DFT results

formula	system	theory	remark	quadrupole coupling C_Q of ¹⁷O [MHz]
InGaZnO4 in a low-density amorphous state at 4.75 g/cm³	O atom (bonded to 2 In and 1 Zn; 3.48 Å from the defect) at interstitial H (charge +1; as a hydroxyl; nearest metals Zn at 2.6 Å, Zn at 2.6 Å and In at 3.1 Å)	LAK on r2SCAN geometries	such values missed their lab check; a learned potential made the glass	4.56